DFT results

When Cu2MnTe2 in #216 is calculated with HSE06, the calculated band gap is 1.52 eV.

When C12H12BrP in C2/m is calculated with HSE06, the calculated band gap is 3.98 eV.

We ran HSE06 on Ni2PdTe2 in #15 and found that its calculated band gap is 0.00 eV.

When PuWN3 in #40 is calculated with HSE06, the calculated band gap is 0.94 eV.

When Ni9ZnAs2 in #139 is calculated with r²SCAN, the calculated band gap is 0.00 eV.

We ran HSE06 on Cs2SrTiCl6 in Fm-3m and found that its calculated band gap is 2.67 eV.

When GdHCl2 in #194 is calculated with HSE06, the calculated band gap is 5.34 eV.

We ran r²SCAN on SrPmAl3O7 in Cmm2 (remark: 4f levels left out) and found that its calculated band gap is 4.97 eV.

When C4H12Cl4Se2Te in #14 is calculated with r2SCAN+rVV10, the calculated band gap is 1.90 eV.

When Bi2Si2O7 in #12 is calculated with HSE06, the calculated band gap is 3.48 eV.

We ran r²SCAN on LaCoPdSi2 in #119 and found that its calculated band gap is 0.00 eV.

We ran r²SCAN on Mg2Pd9Zn in #123 and found that its calculated band gap is 0.00 eV.

When K2LiPSe4 in Fddd is calculated with HSE06, the calculated band gap is 2.45 eV.

We ran HSE06 on TlMnScS3 in #63 and found that its calculated band gap is 2.38 eV.

We ran r²SCAN on LiMgPd4Sn2 in #166 and found that its calculated band gap is 0.00 eV.

When Ga6Al7 in #12 is calculated with r²SCAN, the calculated band gap is 0.00 eV.